First-principles data

Calculations on an N atom (in C7H11NZr; bonded to 2 C and Zr; accepting an H bond from O) of the adsorbed product of the step O-Zr(C5H5)(NMe2)2* + H → O-Zr(C5H5)(NMe2)* + HNMe2 (earlier: ZrCp(NMe2)3 binds at O-H and loses NMe2 as HNMe2) on α-cristobalite SiO2(101) with 4.9 single silanols per nm² (coverage 0.61 per nm²) with HSE06 ΔSCF on r2SCAN+rVV10 geometries (remark: its lab check passed, but had no case like this; the product may have lower forms) yield a core-level N 1s binding energy (from the vacuum level of the adsorbate-free surface, calibrated to one measured line) of 402.94 eV.
Calculations on the reaction MoO2Cl2 → MoO2Cl* + Cl* at a full inhibitor layer of butyl(dimethylamino)dimethylsilane (bound by SiMe2(nBu)(NMe2) → SiC8H20N* + ½ H2; 2.0 per nm²), less one molecule per cell, on clean (110) surface of molybdenum (1.54 nm² slab cell, gas phase at 10 Pa) with transition-state theory on r2SCAN+rVV10 (remark: not checked against measurements; an upper limit; with estimated vibrations) yield a log10 of the net rate per site in s⁻¹, ignoring competing reactions (250 °C) of 4.2, a log10 of the net rate per site in s⁻¹, ignoring competing reactions (400 °C) of 4.2 and a log10 of the net rate per site in s⁻¹, ignoring competing reactions (550 °C) of 4.1.
With r2SCAN on HSE06 geometries, we obtain for the H_i defect in cubic Y2O3 (space group #206) (charge 0, spin 1/2, about C3 symmetry, nucleus: Y with 6 O at 2.25 to 2.32 Å, 4.14 Å from the atom with the most spin, mean of 3 alike) (remark: this charge is never the stable one; the isotropic part lacks core polarization) an isotropic ⁸⁹Y hyperfine coupling a of -0.22 MHz and an axial ⁸⁹Y hyperfine coupling b (A∥ = a + 2b) of -0.20 MHz.
Calculations on an isolated pair of neutral Ne and I atoms (lowest electronic state found, spin-unrestricted) with scalar-relativistic r2SCAN yield an expectation value of S² (0.5 Å apart) of 0.76, an expectation value of S² (0.6 Å apart) of 0.76, an expectation value of S² (0.7 Å apart) of 0.75, an expectation value of S² (0.8 Å apart) of 0.76, an expectation value of S² (0.9 Å apart) of 0.76 and an expectation value of S² (1 Å apart) of 0.76.
With transition-state theory on ωB97M-V//r2SCAN+rVV10 with a CCSD(T) cluster correction, we obtain for the etch step (*Si)2(*SiH)SiH + H2O(g) + H2O(g) → (*Si)(*SiH)SiH(OH) + *SiH + H2O(g) (H2O breaking the Si-Si back bond, with a second H2O as the proton's relay) on mono-H-terminated Si(100)-(2×1) (one H bonded to each dimer atom) (1.18 nm² surface cell) (remark: r2SCAN+rVV10 missed its lab check on barriers) a log10 of the rate constant of crossing the barrier in s⁻¹ (from the adsorbed state, 25 °C) of -21.4, a log10 of the rate constant of crossing the barrier in s⁻¹ (from the adsorbed state, 250 °C) of -7.9 and a log10 of the rate constant of crossing the barrier in s⁻¹ (from the adsorbed state, 600 °C) of -0.8.
Calculations on the gas-phase oxidative addition MoCp(CO)(NO) + HI → MoHCpI(CO)(NO) with PW6B95-D3(BJ)//ωB97X-D3(BJ) (ωB97X-V for some structures) (remark: the same calculation in ωB97M-V missed its lab check on transition metals' reaction enthalpies) yield a reaction enthalpy at 298 K of -189.5 kJ/mol.
Calculations on a 2-atom Nb cluster on monolayer MoS2 (lowest form found, unreacted with the surface) with rev-vdW-DF2 (remark: the same calculation in r2SCAN+rVV10 missed its lab check; the program warned about an electronic state) yield a binding energy per atom against free atoms (positive if bound) of 4.19 eV.
Calculations on polar orthorhombic (Pca21) ZrO2 with Al on 3.12% of the cation sites, Sc on 3.12% of the cation sites and compensating vacancies on 1.56% of the O sites (stress-free, one quasi-random Zr30AlScO63 cell, uniform polarization reversal with oxygen crossing the cation planes, through Pbcm) with r2SCAN meta-GGA (remark: not checked against measurements) yield a switching barrier of 128.7 meV per formula unit, an energy of the reversed state relative to the start, with the dopants left in place of 2.8 meV per formula unit and a spontaneous polarization (half the charge switched along c) of 69.7 μC/cm².
With r2SCAN meta-GGA, we obtain for an In atom (bonded to 4 O; 2.13 Å from the defect) at an O vacancy holding one H (charge +1; as H on metal; the missing O was bonded to 2 In and 1 Ga; nearest metals Ga at 1.7 Å, In at 2.1 Å, Zn at 3.3 Å, In at 3.4 Å and In at 3.6 Å) in low-density amorphous InGaZnO4 (4.75 g/cm³) (remark: not checked against measurements; a learned potential made the glass; includes a lasting rearrangement of the glass; without the cell's charged background, about 0.2 eV higher per unit of positive charge; with the core hole its sign may differ) an initial-state In 1s binding-energy shift (relative to its element's mean in the defect-free film) of 0.32 eV and an initial-state In 1s binding-energy shift (relative to the same atom without the defect) of 0.40 eV.
Calculations on a single gas-phase pair of neutral Li and Pb atoms (spin-polarized (unrestricted), lowest state found) with scalar-relativistic Hartree-Fock (remark: unlike r2SCAN's) yield a net number of unpaired spins (0.9 Å apart) of 3, a net number of unpaired spins (1 Å apart) of 3, a net number of unpaired spins (1.1 Å apart) of 3, a net number of unpaired spins (1.2 Å apart) of 3, a net number of unpaired spins (1.3 Å apart) of 3 and a net number of unpaired spins (1.4 Å apart) of 3.
Calculations on gaseous Nb(OH)2 (name: dihydroxoniobium) with PBE0-D3(BJ)//ωB97X-D3(BJ) (remark: the doublet is spin-contaminated, so the true gap may differ much) yield an electronic energy of the doublet relative to the quartet of 0.58 eV.
Calculations on the reaction HCO* → CO* + H* on Al-terminated Al3Ti(110) with harmonic transition-state theory on RPBE//rev-vdW-DF2 yield a log10 of the forward rate constant in s⁻¹ (200 °C) of 10.6, a log10 of the forward rate constant in s⁻¹ (300 °C) of 11.2, a log10 of the forward rate constant in s⁻¹ (400 °C) of 11.7 and a log10 of the backward rate constant in s⁻¹ (300 °C, per site at unit coverages) of 8.3.
With RPBE//rev-vdW-DF2, we obtain for layer of H adatoms on the Si-terminated (112) surface of tetragonal MoSi2 (surface cell area 1.24 nm²) (remark: not checked against measurements; the surface itself rearranges) a mean formation energy per adsorbate (14.5 per nm², against H2(g)) of -0.07 eV, a mean formation energy per adsorbate (16.9 per nm², against H2(g)) of -0.02 eV and a mean formation energy per adsorbate (19.4 per nm², against H2(g)) of 0.01 eV.
Calculations on an In atom (with a share of the trapped electrons; neighbours O at 2.09, 2.19 and 2.22 Å; nearest metal Zn at 2.75 Å; 2.31 Å from the defect) at interstitial H (charge -1; as a hydroxyl; nearest metals In at 2.3 Å, Zn at 2.4 Å, Zn at 2.5 Å, Zn at 2.5 Å and Zn at 2.6 Å) in non-crystalline In-Zn oxide of metal composition In:Zn = 1:5 with HSE06 ΔSCF on r2SCAN geometries (remark: not checked against measurements; a learned potential made the glass; metals trap two of the electrons, and in HSE06 such forms are almost never as stable as charge +1; without the cell's charged background, about 0.2 eV higher per unit of positive charge) yield a core-level In 3d binding-energy shift (relative to its element's mean in the defect-free film) of -0.28 eV.
With RPBE ΔSCF on r2SCAN+rVV10 geometries, we obtain for a C atom (bonded to 3 H and O) of intact adsorbed SiMe3(OMe) on clean NiAl(110) (surface concentration Γ = 1.08 nm⁻²) (remark: not checked against measurements; the hole is probably overscreened in this small cell) a core-level C 1s binding-energy shift (relative to C bonded to 3 H and O in gaseous SiMe3(OMe), after adding the adsorbate-free surface's work function) of -0.96 eV.
Calculations on the gas-phase dissociation SiFCl2Br → SiFCl2 + Br with PBE0-D3(BJ)//ωB97X-D3(BJ) (remark: not checked against measurements) yield a bond dissociation energy at 0 K of 3.95 eV.